Computed values

Within r2SCAN+rVV10, an F atom (in C4F5; bonded to C; one of 5 alike) of reacted hexafluorobutadiene (split into C4F5 (on Co and Si) and F (on Si)) on bare CoSi2(111), ending in a Si-Co-Si trilayer (coverage 0.91 per nm²) (remark: other products may be lower) is found to have a F-C bond distance of 1.37 Å and a vertical offset Δz from the highest non-H atom of the pre-adsorption surface of 2.1 Å.

C on O's site next to interstitial F in α-quartz SiO2 (space group P3221) (charge -1, C1 symmetry) was studied in PBEsol at r2SCAN's lattice, where its d(F–C) at the defect equals 1.445 Å.